monoclinic ZrO2 (P21/c), Al on Zr's site next to La on Zr's site, charge -1, spin 1/2, about C1 symmetry, nucleus: Zr with 7 O at 2.03 to 2.36 Å, 2.15 Å from the atom with the most spin | PBEsol on HSE06 geometries (remark: this charge is never the stable one; the isotropic part is numerically unsure by about 3 MHz; the isotropic part lacks core polarization) | ⁹¹Zr isotropic hyperfine coupling constant: 10.1 MHz
HfZrO4 (Pc), Mg on Hf's site next to Ta on Hf's site, polar orthorhombic phase, Hf and Zr in alternate (001) planes, charge 0, spin 1/2, about C1 symmetry, nucleus: Zr with 7 O at 2.02 to 2.28 Å, 2.28 Å from the atom with the most spin | DD-PBE0 on HSE06 geometries (remark: the isotropic part is numerically unsure by about 3 MHz; the isotropic part lacks core polarization) | ⁹¹Zr isotropic hyperfine coupling constant: 9.20 MHz